Calculated properties

w-AlN, substitutional Zr on the Al site paired with substitutional S on the N site, charge 0, spin 1, about C3v symmetry, nucleus: Al with 3 N at 1.85 to 1.87 Å and 1 S at 2.19 Å, 3.77 Å from the atom with the most spin, mean of 3 alike / HSE (remark: the isotropic part lacks core polarization) / isotropic hyperfine parameter a for ²⁷Al 17.5 MHz / b(²⁷Al) = (A∥ − A_iso)/2 1.47 MHz